Calculated properties

interstitial H2 in amorphous Ga-Zn-O (Ga:Zn = 1:1) (Fermi energy at the conduction band edge, relative to gaseous H2) was studied in HSE06 (relaxed in HSE06) (remark: a learned potential made the glass; not checked against measurements), where its standard deviation of the formation energy across sites next to voids where H2 remains intact (q = 0) equals 0.11 eV.

an interstitial N2 molecule in 1:2:1 amorphous In-Ga-Zn oxide (ratio In:Ga:Zn) (Fermi energy at the conduction band edge, relative to gaseous N2) was studied in DD-PBE0 (remark: a learned potential made the glass; not checked against measurements; without dispersion), where its std. dev. of E_form over sites bordering voids at charge 0 equals 0.24 eV.